Computed values

SrO [Pm-3m], at 15 GPa / DFT (LDA) / m_h* (harmonic average over directions): 0.730 m_0
Rb4BeAsP [Cm] / DFT-r2SCAN (remark: doubtful) / m_h* (harmonic average over directions): 1.971 m_0
SbB4N5 [I-4] / GFN1-xTB (tight binding) / m_h* (harmonic average over directions): 7.925 m_0
MnO2 [I4/m] / optPBE-vdW (remark: not the ground state; doubtful) / m_h* (harmonic average over directions): 7.247 m_0
TlHgN3O6 [R3] / DFT-r2SCAN / m_h* (harmonic average over directions): 1.464 m_0
MgSr4O5 [I4/mmm] / DFT-PBEsol / m_h* (harmonic average over directions): 0.944 m_0
Zn3HgSe4 [P-4m2] / DFT-PBEsol / m_h* (harmonic average over directions): 0.124 m_0 / Voigt–Reuss–Hill shear modulus: 24.15 GPa / E_Hill: 64.10 GPa / elastic stiffness constant C11: 99.95 GPa / elastic stiffness constant C12: 32.31 GPa
C7H3IN4 [P21], at 1.5 GPa / r²SCAN+D3(BJ) / m_h* (harmonic average over directions): 1.560 m_0
ZnPbMg2S4 [P3m1] / DFT-r2SCAN (remark: doubtful) / m_h* (harmonic average over directions): 1.677 m_0
SnZrS2Se2 [P3m1], +2.4% equibiaxial strain in (0001) / DFT (LDA) / m_h* (harmonic average over directions): 0.569 m_0
As4Te3S3 [Cm], +2.4% equibiaxial strain in (001) / r²SCAN+D4 / m_h* (harmonic average over directions): 0.805 m_0
thortveitite-type Mg2As2O7 [C2/m], +2% uniaxial strain along [010], other dimensions held / DFT-PBEsol / m_h* (harmonic average over directions): 1.393 m_0 / median of the optical transition energies: 9.615 eV / energy difference ΔE with respect to the unstrained lattice: 1.938 meV/atom / axial stress under uniaxial loading (tensile positive): 3.023 GPa
MnNaCs2H6 [P-3m1] / v2-sregTM (remark: doubtful) / m_h* (harmonic average over directions): 7.500 m_0
Ga4TeSe3 [Cm], [010] axis strained uniaxially by +0.8% / r²SCAN+D3(BJ) / m_h* (harmonic average over directions): 0.305 m_0 / energy difference ΔE with respect to the unstrained lattice: 0.405 meV/atom / axial stress under uniaxial loading (tensile positive): 0.665 GPa
AgYSSe [P21], at 6 GPa / LAK / m_h* (harmonic average over directions): 0.529 m_0
LaBiCu2O4 [P-3m1] / DFT-PBEsol / m_h* (harmonic average over directions): 2.215 m_0 / Voigt–Reuss–Hill shear modulus: 22.00 GPa / E_Hill: 61.82 GPa / elastic stiffness constant C11: 150.4 GPa / elastic stiffness constant C12: 71.45 GPa
Al7InAs7P [Cm], +1.5% equibiaxial strain in (100) / DFT-r2SCAN / m_h* (harmonic average over directions): 0.275 m_0 / energy difference ΔE with respect to the unstrained lattice: 5.331 meV/atom / average in-plane stress (tensile positive): 2.415 GPa
BSiAsN4 [R3] / DFT-r2SCAN / m_h* (harmonic average over directions): 1.309 m_0
B7NP6 [I-4m2] / GFN1-xTB (tight binding) / m_h* (harmonic average over directions): 0.297 m_0
AgAl2S3I [Cm] / DFT-r2SCAN (remark: doubtful) / m_h* (harmonic average over directions): 1.030 m_0
C14H14Cl2N2OZn [P-1], at 2 GPa / rVV10 (remark: doubtful: the cell isn't fully relaxed) / m_h* (harmonic average over directions): 1.854 m_0
Sb2O3 [P-421c] / vdW-DF-cx / m_h* (harmonic average over directions): 1.908 m_0
AgKO2 [Pmmm], -3% equibiaxial strain in (001) / DFT-PBEsol (remark: doubtful) / m_h* (harmonic average over directions): 1.614 m_0
Cd5S3Te2 [Imm2] / DFT-r2SCAN / m_h* (harmonic average over directions): 0.455 m_0
C2H6Hg2O6S2 [C2/c], at 3 GPa / HSEsol+SOC (remark: doubtful) / m_h* (harmonic average over directions): 1.365 m_0
Bi2MgO4 [C2/m] / GAM (remark: doubtful) / m_h* (harmonic average over directions): 1.045 m_0
C7H6N4Te [P-1] / r²SCAN+D3(BJ) (remark: doubtful) / m_h* (harmonic average over directions): 2.813 m_0
Co2Nb2SiGe [P-4m2], [001] axis strained uniaxially by -1.2% / MS-PBEl / m_h* (harmonic average over directions): 0.587 m_0 / energy difference ΔE with respect to the unstrained lattice: 2.097 meV/atom / axial stress under uniaxial loading (tensile positive): -3.690 GPa
Zn2Si2P3Sb [C2] / mTASK / m_h* (harmonic average over directions): 0.258 m_0
Cd3P2O8 [P-1] / DFT-r2SCAN / m_h* (harmonic average over directions): 1.636 m_0 / Voigt–Reuss–Hill shear modulus: 22.88 GPa / E_Hill: 61.75 GPa / Poisson's ratio from the Hill-averaged bulk and shear moduli: 0.350 / aggregate compressional wave velocity V_P: 4.406 km s⁻¹
alpha-SnWO4, sheared by +4.5% between the [001] and [100] axes / DFT-r2SCAN / m_h* (harmonic average over directions): 1.655 m_0 / energy difference ΔE with respect to the unstrained lattice: 2.830 meV/atom / shearing stress (τ): 1.508 GPa
CeCs2I6 [P-3m1] / PBEsol+U / m_h* (harmonic average over directions): 0.900 m_0